orthorhombic AuSbSn8 (space group C222, #21) by GGA-PBE => heat of formation 0.0 eV atom⁻¹
monoclinic Ge2MgO4Zn (space group Cm, #8) by MACE-MPA-0 (machine-learned potential) => heat of formation -1.6 eV atom⁻¹
tetragonal Ba2O6TiZr (space group P4/mmm, #123) by GGA-PBEsol => heat of formation -3.3 eV atom⁻¹
monoclinic Ag2Cu2O6Te (space group C2/m, #12) by r²SCAN => heat of formation -0.7 eV atom⁻¹
tetragonal Al4CoIr2Rh (space group P4/mmm, #123) by SevenNet-l3i5 (machine-learned potential) => heat of formation -0.9 eV atom⁻¹
orthorhombic InNbO2S2 (space group Cmmm, #65) by LAK (remark: doubtful: it includes the strain energy of another functional's geometry) => heat of formation -1.6 eV atom⁻¹
Mn2NiGaN (space group P4/mmm) by GGA-PBEsol => heat of formation -0.4 eV atom⁻¹
monoclinic CoGePbTm2 (space group C2/m, #12) by GGA-PBE => heat of formation -0.5 eV atom⁻¹